First-principles data

Crystal & Symmetry & System & Method & Lowest Γ-point phonon frequency excluding acoustic modes (imaginary reported as negative) [cm-1] \\
\hline
L10 CoPt & P4/mmm & -1.2% uniaxial strain parallel to [110] & PBEsol & 155.6 \\
intermetallic NbRhPtAg & I-4m2 & - & SevenNet-0 (machine-learned potential) & 74.17 \\
Pb3Se4 & C2/m & on the lattice of Sn3Se4 & r²SCAN & 39.96 \\
yttrium palladium phosphide YPdP & P6$_{3}$/mmc & biaxially strained by +3% in the (0001) plane & HISS & -34.53 \\